Computed values

Q: What does transition-state theory on rev-vdW-DF2//r²SCAN+rVV10 give for the reaction [CH3O3S]* + Ru(tmm)(CO)3 → [CH3O3S]Ru(tmm)(CO)2* + CO (Ru(tmm)(CO)3 = tricarbonyl(trimethylenemethane)ruthenium) at a full inhibitor layer of methanesulfonic acid (bound by MeSO3H + NH2* → CH3SO3* + NH3; 3.4 per nm²) on amorphous Si3N4 with 4.3 NH2 and 4.3 NH per nm² (1.16 nm² cell, gas at 10 Pa) (remark: not checked against measurements; an unconfirmed saddle; its edge-sharing tetrahedra may be unusually reactive; one patch of a glass that a learned potential made; the slab has a lower form; with estimated vibrations)?
A: The log10 of the net rate per site in s⁻¹ at 150 °C, for this reaction in the absence of competing ones is -17.1, the log10 of the net rate per site in s⁻¹ at 250 °C, for this reaction in the absence of competing ones is -13.9 and the log10 of the net rate per site in s⁻¹ at 350 °C, for this reaction in the absence of competing ones is -11.6.

Q: What does transition-state theory on r²SCAN+rVV10 give for the reaction MoO2Cl2 → MoOCl2* + O* on ruthenium (0001) with 100% of its fcc hollows filled by adsorbed H (A = 1.01 nm², P = 10 Pa) (remark: this method missed its lab check on sticking probabilities; another reaction may be faster; the product can fall back, so it assumes a further step that takes 1 s)?
A: The log10 of the net rate per site in s⁻¹ at 150 °C, for this reaction in the absence of competing ones is -17.0, the log10 of the net rate per site in s⁻¹ at 250 °C, for this reaction in the absence of competing ones is -16.3, the log10 of the net rate per site in s⁻¹ at 350 °C, for this reaction in the absence of competing ones is -15.7 and the log10 of the net rate per site in s⁻¹ at 450 °C, for this reaction in the absence of competing ones is -15.3.

Q: What does transition-state theory on ωB97M-V//r²SCAN+rVV10 give for the reaction Ru(dmbd)(CO)2* + H2 → RuH(CO)2(dmbd·H)* on a-Al₂O₃ (OH coverage 7.2 nm⁻²) after Ru(dmbd)(CO)₃(g) → Ru(dmbd)(CO)₂(ads) + CO(g) (A = 1.11 nm², P = 10 Pa) (remark: not checked against measurements; a higher saddle may lie on the way; an unconfirmed saddle; from a constrained structure, not a true saddle; one patch of a glass that a learned potential made; the product can fall back, so it assumes a further step that takes 1 s; the slab has a lower form)?
A: The log10 of the net rate per site in s⁻¹ at 150 °C, for this reaction in the absence of competing ones is -11.8, the log10 of the net rate per site in s⁻¹ at 250 °C, for this reaction in the absence of competing ones is -11.4, the log10 of the net rate per site in s⁻¹ at 350 °C, for this reaction in the absence of competing ones is -11.2 and the log10 of the net rate per site in s⁻¹ at 450 °C, for this reaction in the absence of competing ones is -11.0.

Q: What does transition-state theory on r²SCAN+rVV10 give for the reaction N-H* + SiMe3(NMe2) → N-SiMe3* + HNMe2 (SiMe3(NMe2) = (dimethylamino)trimethylsilane) on TiN(111) slab with NH groups filling all the positions that would continue the N sublattice (A = 0.93 nm², P = 10 Pa) (remark: this method missed its lab check on sticking probabilities)?
A: The log10 of the net rate per site in s⁻¹ at 150 °C, for this reaction in the absence of competing ones is -28.4, the log10 of the net rate per site in s⁻¹ at 250 °C, for this reaction in the absence of competing ones is -23.8, the log10 of the net rate per site in s⁻¹ at 350 °C, for this reaction in the absence of competing ones is -20.7 and the log10 of the net rate per site in s⁻¹ at 450 °C, for this reaction in the absence of competing ones is -18.4.